Relaxed structures from a DFT study of B on Ga's site at the Ga core of the 30° Shockley partial in GaSb (F-43m)

They can include metastable forms and reference structures, such as a clean host or a free molecule. Learned potentials proposed many of the starting structures, and made any amorphous part.

The defect in the dipole's cell (BGa287Sb288, charge +1), relaxed in r2SCAN:
576
Lattice="23.1983 -21.2788 1.0439 21.9976 21.2788 -0.9209 0 0 17.3492" pbc="T T T"
Sb 13.515 10.183 -0.388
Ga 31.092 11.023 -0.29
Sb 18.605 6.639 -0.198
Sb 26.133 6.623 -0.164
Ga 21.116 7.513 -0.164
Ga 28.623 7.507 -0.228
Sb 21.085 10.169 -0.179
Sb 28.594 10.155 -0.227
Ga 23.592 11.047 -0.174
Ga 16.04 11.059 -0.249
Sb 16.066 13.726 -0.217
Ga 26.093 14.587 -0.166
Sb 23.737 3.089 -0.068
Ga 18.677 3.984 -0.124
Ga 26.241 3.971 -0.087
Sb 23.592 13.705 -0.136
Ga 18.59 14.6 -0.147
Sb 26.12 17.244 -0.086
Sb 18.654 17.26 -0.055
Ga 21.176 18.156 -0.03
Ga 16.463 0.448 0.061
Ga 23.84 0.435 0.057
Sb 14.02 -0.485 0.152
Ga 14.038 -3.15 0.307
Ga 29.067 -3.094 0.264
Sb 31.692 -7.499 0.435
Sb 34.221 -3.873 0.433
Ga 11.612 -6.837 0.505
Ga 34.209 -6.56 0.536
Sb 11.629 -4.222 0.511
Sb 9.088 -7.614 0.65
Ga 6.61 -3.136 0.772
Ga 36.755 -3.009 0.936
Sb 6.65 -0.457 0.934
Ga 4.213 0.48 1.047
Sb 44.59 -0.456 1.184
Ga 42.113 0.449 1.253
Sb 4.562 3.122 1.305
Sb 36.912 -0.352 1.414
Ga 7.12 3.989 1.373
Sb 7.179 6.651 1.479
Ga 37.227 4.065 1.682
Sb 37.352 6.695 1.668
Ga 9.716 7.502 1.692
Sb 12.36 3.044 1.831
Ga 32.387 7.486 1.845
Ga 12.255 11.101 1.753
Ga 14.868 3.976 1.949
Sb 14.81 6.636 1.862
Sb 29.885 6.641 1.93
Sb 32.36 10.141 1.856
Sb 17.309 10.18 1.933
Ga 27.341 11.035 1.95
Sb 10.367 -0.678 2.005
Ga 30.016 3.996 2.025
Sb 22.375 6.626 2.014
Ga 17.328 7.519 1.955
Ga 24.877 7.505 2.005
Sb 24.842 10.159 1.991
Ga 19.825 11.056 1.987
Sb 19.838 13.716 2.026
Sb 27.332 13.687 1.983
Ga 22.349 14.598 2.043
Sb 32.521 -0.431 2.124
Sb 19.949 3.092 2.068
Sb 27.521 3.095 2.09
Sb 34.691 3.323 2.066
Ga 22.453 3.971 2.079
Sb 22.4 17.256 2.134
Ga 24.907 18.152 2.109
Sb 25.147 -0.446 2.216
Ga 20.1 0.442 2.244
Ga 27.642 0.442 2.175
Ga 22.759 -17.263 2.346
Sb 17.612 -0.451 2.29
Ga 12.736 0.436 2.264
Sb 20.255 -18.164 2.384
Sb 22.832 -14.608 2.433
Ga 25.344 -13.723 2.442
Ga 22.834 -6.637 2.444
Sb 22.778 -3.982 2.373
Ga 17.755 -3.106 2.398
Ga 25.282 -3.099 2.378
Ga 17.848 -13.708 2.499
Sb 17.851 -11.061 2.526
Sb 25.37 -11.064 2.475
Ga 20.35 -10.175 2.478
Ga 27.885 -10.182 2.522
Sb 20.332 -7.522 2.46
Sb 27.88 -7.522 2.495
Ga 15.314 -6.671 2.54
Sb 15.274 -4.014 2.485
Sb 30.354 -3.973 2.477
Ga 32.86 -3.047 2.53
Ga 30.394 -6.634 2.577
Ga 10.338 -3.268 2.615
Sb 32.941 -11.095 2.686
Ga 12.848 -10.236 2.668
Sb 12.835 -7.592 2.698
Sb 35.475 -7.496 2.74
Ga 34.785 0.735 2.675
Ga 7.83 -6.725 2.826
Sb 7.844 -4.08 2.885
Ga 38.004 -6.638 2.981
Ga 8.11 0.451 2.994
Sb 38.054 -3.971 3.074
Ga 40.606 -3.121 3.165
Sb 3.047 -0.457 3.219
Ga 0.573 0.457 3.288
Sb 40.876 -0.466 3.405
Ga 38.41 0.41 3.513
Sb 8.43 3.068 3.529
Sb 38.537 3.097 3.739
Ga 10.998 3.884 3.923
Sb 10.994 6.576 3.893
Ga 36.061 7.48 3.854
Sb 13.515 10.183 3.95
B 33.613 4.163 3.996
Sb 33.588 6.474 3.982
Ga 13.514 7.502 4.004
Ga 31.1 11.039 4.022
Sb 31.455 3.214 4.133
Sb 18.598 6.632 4.14
Ga 28.638 7.515 4.11
Sb 28.599 10.166 4.107
Ga 16.036 11.067 4.088
Sb 16.055 13.736 4.12
Sb 16.154 3.09 4.162
Ga 18.67 3.975 4.216
Ga 26.22 3.97 4.23
Sb 26.143 6.625 4.169
Ga 21.109 7.51 4.174
Sb 21.085 10.169 4.157
Ga 23.592 11.05 4.163
Sb 23.602 13.709 4.199
Ga 18.58 14.601 4.197
Ga 26.107 14.594 4.168
Sb 26.156 17.254 4.247
Ga 31.349 0.494 4.31
Sb 23.726 3.088 4.256
Sb 18.634 17.261 4.296
Ga 21.154 18.155 4.315
Sb 21.397 -0.452 4.398
Sb 28.866 -0.397 4.393
Ga 16.295 0.444 4.429
Ga 23.885 0.436 4.374
Sb 23.99 -18.158 4.512
Ga 26.514 -17.26 4.525
Ga 21.509 -3.107 4.531
Sb 13.793 -0.479 4.545
Ga 19.019 -17.264 4.569
Sb 19.086 -14.608 4.649
Sb 26.594 -14.603 4.616
Ga 21.585 -13.717 4.609
Sb 21.605 -11.059 4.642
Ga 24.112 -10.172 4.64
Sb 24.101 -7.513 4.621
Ga 19.067 -6.659 4.629
Ga 26.613 -6.628 4.648
Sb 19.016 -4.001 4.563
Sb 26.569 -3.966 4.569
Ga 14.011 -3.129 4.647
Ga 29.081 -3.056 4.609
Ga 29.119 -13.723 4.681
Sb 29.157 -11.058 4.704
Ga 16.578 -10.22 4.705
Sb 16.572 -7.561 4.692
Sb 14.087 -11.148 4.799
Ga 31.683 -10.175 4.827
Sb 31.699 -7.497 4.77
Ga 11.549 -6.659 4.849
Sb 34.243 -3.871 4.768
Ga 34.218 -6.559 4.87
Sb 11.524 -3.987 4.862
Sb 9.077 -7.589 4.977
Ga 6.67 -3.149 5.102
Ga 36.803 -3.051 5.248
Sb 6.915 -0.481 5.211
Ga 34.876 0.737 5.17
Ga 4.415 0.453 5.337
Sb 44.503 -0.455 5.555
Ga 42.023 0.453 5.638
Sb 4.59 3.111 5.632
Sb 37.159 -0.425 5.699
Ga 7.134 3.981 5.693
Sb 34.741 3.316 5.847
Sb 7.19 6.646 5.804
Ga 37.275 4.071 5.88
Sb 37.367 6.701 5.998
Ga 9.722 7.501 6.023
Ga 32.38 7.493 6.14
Ga 12.255 11.102 6.09
Sb 12.321 3.026 6.188
Sb 14.797 6.62 6.205
Sb 32.357 10.146 6.158
Ga 14.848 3.953 6.294
Ga 30.018 3.995 6.264
Sb 22.378 6.627 6.347
Sb 29.881 6.642 6.278
Ga 17.318 7.51 6.292
Ga 24.879 7.504 6.334
Sb 17.305 10.173 6.266
Sb 24.841 10.158 6.327
Ga 19.823 11.049 6.322
Ga 27.34 11.031 6.287
Sb 27.326 13.682 6.326
Sb 32.761 -0.361 6.429
Sb 19.955 3.093 6.402
Sb 27.516 3.097 6.381
Ga 22.457 3.972 6.413
Sb 19.842 13.709 6.358
Ga 22.352 14.596 6.375
Ga 24.916 18.157 6.432
Ga 20.127 0.443 6.539
Ga 27.591 0.444 6.546
Sb 22.409 17.255 6.46
Sb 17.646 -0.456 6.559
Sb 25.111 -0.448 6.575
Sb 20.234 -18.161 6.729
Ga 22.745 -17.262 6.693
Sb 22.774 -3.983 6.714
Ga 17.758 -3.11 6.72
Ga 25.277 -3.101 6.715
Sb 22.826 -14.605 6.773
Ga 17.858 -13.701 6.83
Ga 25.337 -13.714 6.782
Sb 25.371 -11.055 6.812
Ga 20.353 -10.173 6.815
Sb 20.33 -7.52 6.802
Sb 27.892 -7.509 6.831
Ga 22.832 -6.638 6.783
Sb 15.277 -4.019 6.801
Sb 30.385 -3.945 6.81
Ga 12.569 0.42 6.764
Sb 17.854 -11.055 6.865
Ga 27.889 -10.172 6.86
Ga 15.32 -6.674 6.861
Ga 30.41 -6.614 6.909
Ga 32.898 -3.003 6.856
Sb 32.943 -11.097 7.021
Ga 12.848 -10.24 6.96
Sb 12.839 -7.598 6.957
Sb 35.47 -7.496 7.081
Ga 10.308 -3.263 7.139
Ga 7.824 -6.735 7.169
Ga 37.998 -6.639 7.33
Sb 7.819 -4.093 7.259
Sb 38.038 -3.973 7.436
Ga 40.582 -3.109 7.517
Sb 3.102 -0.45 7.48
Ga 7.938 0.477 7.499
Ga 0.625 0.459 7.565
Sb 10.291 -0.67 7.752
Sb 40.757 -0.445 7.801
Sb 8.39 3.09 7.887
Ga 38.267 0.486 7.955
Sb 38.442 3.147 8.062
Ga 33.642 4.018 8.222
Sb 10.983 6.582 8.235
Ga 36.109 7.563 8.185
Ga 10.976 3.896 8.273
Sb 33.624 6.667 8.309
Ga 13.508 7.503 8.343
Sb 13.515 10.182 8.286
Ga 31.092 11.024 8.34
Sb 28.595 10.153 8.443
Ga 16.04 11.058 8.424
Sb 16.173 3.087 8.496
Sb 31.182 3.127 8.48
Ga 18.676 3.985 8.548
Ga 26.24 3.972 8.549
Sb 18.604 6.64 8.476
Sb 26.132 6.624 8.506
Ga 21.115 7.513 8.509
Ga 28.625 7.505 8.454
Sb 21.084 10.17 8.495
Ga 23.591 11.047 8.5
Sb 16.066 13.725 8.453
Sb 23.591 13.705 8.539
Ga 18.59 14.599 8.528
Ga 26.092 14.587 8.507
Ga 31.409 0.486 8.564
Sb 23.736 3.089 8.586
Sb 26.118 17.244 8.588
Sb 18.654 17.258 8.619
Ga 21.176 18.156 8.645
Sb 21.347 -0.446 8.746
Sb 28.917 -0.441 8.69
Ga 16.463 0.448 8.733
Ga 23.839 0.436 8.724
Sb 24.001 -18.159 8.841
Sb 14.019 -0.485 8.825
Ga 18.965 -17.268 8.9
Ga 26.524 -17.263 8.851
Sb 26.598 -14.605 8.943
Ga 21.575 -13.725 8.95
Sb 19.008 -3.986 8.902
Sb 26.559 -3.982 8.902
Ga 21.502 -3.1 8.868
Ga 29.07 -3.091 8.94
Sb 19.071 -14.612 8.989
Ga 29.125 -13.733 9.011
Sb 21.601 -11.066 8.979
Sb 29.157 -11.065 9.038
Ga 16.594 -10.186 9.043
Ga 24.108 -10.18 8.978
Sb 16.569 -7.533 9.033
Sb 24.098 -7.522 8.957
Ga 19.064 -6.642 8.968
Ga 26.61 -6.64 8.983
Ga 14.038 -3.15 8.979
Sb 14.097 -11.067 9.135
Sb 31.692 -7.5 9.108
Sb 34.228 -3.876 9.11
Ga 31.681 -10.179 9.162
Ga 11.612 -6.837 9.173
Ga 34.21 -6.562 9.211
Sb 11.629 -4.222 9.181
Sb 9.087 -7.614 9.303
Ga 6.609 -3.135 9.445
Ga 36.772 -3.037 9.608
Sb 6.649 -0.456 9.608
Ga 4.212 0.48 9.721
Sb 44.589 -0.455 9.858
Ga 42.111 0.449 9.925
Sb 4.559 3.122 9.982
Ga 7.117 3.989 10.05
Sb 36.93 -0.394 10.093
Sb 7.177 6.651 10.154
Ga 37.301 4.054 10.3
Sb 37.352 6.692 10.339
Ga 9.715 7.501 10.367
Ga 12.254 11.098 10.428
Sb 12.362 3.044 10.506
Sb 34.818 3.218 10.461
Sb 14.811 6.636 10.537
Ga 32.364 7.56 10.48
Sb 32.346 10.197 10.503
Ga 14.87 3.976 10.625
Sb 29.888 6.636 10.612
Ga 17.328 7.52 10.63
Sb 17.308 10.181 10.608
Ga 27.344 11.036 10.621
Sb 10.367 -0.679 10.679
Sb 19.954 3.095 10.738
Sb 27.47 3.089 10.739
Ga 22.461 3.972 10.744
Ga 29.953 3.982 10.677
Sb 22.375 6.627 10.687
Ga 24.877 7.503 10.677
Sb 24.844 10.158 10.664
Ga 19.825 11.055 10.662
Sb 19.838 13.715 10.701
Sb 27.333 13.687 10.655
Ga 22.349 14.598 10.718
Sb 32.523 -0.437 10.81
Ga 27.627 0.435 10.842
Sb 22.399 17.256 10.809
Ga 24.906 18.153 10.784
Sb 25.134 -0.452 10.886
Ga 12.736 0.435 10.938
Ga 20.102 0.445 10.916
Sb 20.228 -18.163 11.046
Ga 22.739 -17.266 11.017
Sb 22.773 -3.985 11.046
Ga 25.276 -3.105 11.05
Sb 17.614 -0.448 10.963
Sb 22.827 -14.61 11.107
Ga 25.34 -13.726 11.117
Sb 25.367 -11.067 11.149
Sb 20.331 -7.522 11.133
Ga 22.833 -6.64 11.117
Ga 17.758 -3.102 11.071
Ga 17.845 -13.708 11.173
Sb 17.854 -11.058 11.2
Ga 20.352 -10.176 11.15
Ga 27.883 -10.187 11.195
Sb 27.877 -7.527 11.169
Ga 15.317 -6.662 11.212
Sb 15.276 -4.008 11.158
Sb 30.353 -3.979 11.152
Ga 32.863 -3.054 11.206
Ga 12.853 -10.224 11.338
Ga 30.393 -6.639 11.251
Ga 10.339 -3.269 11.288
Ga 34.808 0.719 11.341
Sb 32.94 -11.097 11.36
Sb 12.837 -7.582 11.368
Sb 35.475 -7.501 11.415
Ga 7.834 -6.732 11.49
Sb 7.845 -4.085 11.555
Ga 38.007 -6.653 11.657
Ga 8.11 0.449 11.669
Sb 38.063 -3.991 11.75
Ga 40.609 -3.126 11.841
Sb 3.045 -0.457 11.894
Ga 0.57 0.457 11.963
Sb 40.884 -0.471 12.081
Ga 38.415 0.392 12.19
Sb 8.43 3.066 12.203
Sb 38.521 3.083 12.416
Ga 36.112 7.558 12.527
Ga 10.998 3.883 12.598
Sb 10.994 6.575 12.568
Sb 13.515 10.181 12.625
Ga 33.628 4.154 12.665
Sb 33.594 6.764 12.657
Ga 13.514 7.501 12.679
Ga 31.096 11.051 12.696
Sb 16.16 3.092 12.836
Sb 31.209 3.085 12.828
Sb 18.599 6.633 12.815
Sb 26.142 6.626 12.843
Ga 21.111 7.509 12.849
Ga 28.636 7.518 12.785
Sb 21.087 10.168 12.832
Sb 28.599 10.168 12.781
Ga 23.596 11.048 12.837
Ga 16.037 11.065 12.766
Sb 16.056 13.733 12.801
Ga 26.11 14.594 12.842
Sb 23.719 3.089 12.931
Ga 18.678 3.976 12.891
Ga 26.21 3.971 12.903
Sb 23.605 13.708 12.873
Ga 18.58 14.599 12.874
Sb 26.157 17.253 12.921
Ga 23.883 0.437 13.048
Ga 31.276 0.405 12.986
Sb 18.634 17.259 12.974
Ga 21.153 18.155 12.992
Sb 28.806 -0.458 13.066
Sb 21.396 -0.448 13.072
Ga 16.298 0.446 13.103
Sb 23.974 -18.157 13.186
Ga 19.004 -17.273 13.247
Ga 26.503 -17.262 13.2
Sb 19.021 -3.991 13.238
Sb 26.544 -3.995 13.242
Ga 21.513 -3.102 13.205
Sb 13.796 -0.476 13.219
Sb 19.078 -14.615 13.324
Sb 26.59 -14.605 13.29
Ga 21.578 -13.724 13.284
Sb 21.599 -11.066 13.317
Ga 24.105 -10.184 13.314
Sb 24.089 -7.527 13.296
Ga 26.6 -6.651 13.322
Ga 19.079 -6.645 13.304
Ga 14.013 -3.126 13.321
Ga 29.05 -3.102 13.283
Ga 29.116 -13.725 13.356
Sb 29.154 -11.06 13.379
Ga 16.606 -10.182 13.379
Sb 16.585 -7.533 13.367
Sb 31.696 -7.502 13.445
Sb 34.245 -3.88 13.444
Sb 14.121 -11.088 13.473
Ga 31.68 -10.179 13.501
Ga 11.551 -6.655 13.523
Ga 34.217 -6.566 13.544
Sb 11.525 -3.984 13.536
Sb 9.076 -7.58 13.652
Ga 6.674 -3.158 13.776
Ga 36.812 -3.08 13.923
Sb 6.916 -0.487 13.885
Ga 34.895 0.716 13.858
Ga 4.416 0.45 14.011
Sb 44.503 -0.455 14.231
Ga 42.023 0.452 14.316
Sb 4.588 3.109 14.303
Sb 37.173 -0.462 14.373
Ga 7.133 3.981 14.366
Sb 7.189 6.646 14.478
Ga 37.329 4.059 14.604
Sb 37.361 6.696 14.675
Ga 9.722 7.501 14.697
Sb 34.862 3.201 14.799
Ga 12.254 11.101 14.765
Sb 12.323 3.025 14.863
Sb 14.798 6.62 14.88
Sb 29.881 6.639 14.948
Ga 32.356 7.568 14.854
Sb 17.306 10.172 14.943
Sb 32.344 10.203 14.861
Ga 14.85 3.952 14.968
Ga 29.944 3.986 14.973
Sb 22.378 6.627 15.024
Ga 17.319 7.509 14.968
Ga 24.88 7.501 15.012
Sb 24.844 10.156 15.003
Ga 19.824 11.048 14.997
Ga 27.342 11.033 14.963
Sb 19.843 13.708 15.034
Sb 27.327 13.682 15.002
Ga 22.354 14.595 15.049
Sb 32.745 -0.378 15.086
Sb 19.961 3.095 15.081
Sb 27.463 3.088 15.08
Ga 22.466 3.972 15.097
Sb 22.41 17.255 15.134
Ga 24.917 18.157 15.107
Sb 17.649 -0.453 15.236
Ga 20.13 0.444 15.216
Ga 27.576 0.434 15.225
Sb 25.097 -0.456 15.253
Sb 20.215 -18.161 15.416
Ga 22.731 -17.264 15.372
Sb 22.822 -14.608 15.448
Sb 22.768 -3.987 15.39
Ga 17.76 -3.107 15.396
Ga 25.27 -3.108 15.391
Ga 12.57 0.42 15.439
Ga 17.851 -13.705 15.506
Ga 25.334 -13.717 15.457
Sb 17.855 -11.056 15.54
Sb 25.368 -11.059 15.488
Ga 20.353 -10.175 15.492
Ga 27.886 -10.178 15.536
Sb 20.328 -7.522 15.478
Sb 27.887 -7.516 15.506
Ga 15.323 -6.666 15.538
Ga 22.83 -6.642 15.459
Sb 15.279 -4.012 15.478
Sb 30.375 -3.957 15.483
Ga 32.888 -3.014 15.526
Ga 12.852 -10.227 15.64
Sb 12.841 -7.587 15.635
Ga 30.406 -6.623 15.584
Sb 32.942 -11.097 15.696
Sb 35.47 -7.498 15.757
Ga 10.309 -3.264 15.816
Ga 7.828 -6.743 15.854
Sb 7.822 -4.099 15.938
Ga 37.997 -6.641 16.012
Sb 38.035 -3.973 16.124
Ga 40.579 -3.109 16.194
Sb 3.103 -0.451 16.155
Ga 0.626 0.458 16.241
Ga 7.939 0.475 16.173
Sb 10.291 -0.671 16.427
Sb 40.756 -0.445 16.478
Ga 38.268 0.493 16.623
Sb 8.39 3.089 16.559
Sb 38.447 3.151 16.803
Ga 10.976 3.896 16.946
Sb 10.983 6.583 16.91
Ga 36.108 7.563 16.864
Sb 33.624 6.668 16.983
Ga 13.508 7.504 17.018
Ga 33.642 4.02 17.063
Ga 31.403 0.48 17.226
Sb 16.173 3.087 17.172
Sb 31.177 3.124 17.153
Sb 21.348 -0.447 17.425
Sb 28.913 -0.444 17.363
Sb 24.004 -18.159 17.513
Ga 26.527 -17.263 17.523
Ga 21.502 -3.1 17.546
Ga 18.97 -17.267 17.611
Sb 26.599 -14.606 17.618
Ga 21.576 -13.724 17.626
Sb 24.098 -7.522 17.633
Ga 19.064 -6.642 17.644
Sb 19.008 -3.986 17.579
Sb 26.556 -3.983 17.578
Sb 19.072 -14.61 17.666
Ga 29.126 -13.733 17.686
Sb 21.601 -11.066 17.656
Sb 29.157 -11.065 17.714
Ga 16.594 -10.186 17.717
Ga 24.108 -10.18 17.654
Sb 16.569 -7.534 17.709
Ga 26.609 -6.641 17.658
Sb 14.097 -11.067 17.812
Ga 31.681 -10.178 17.837
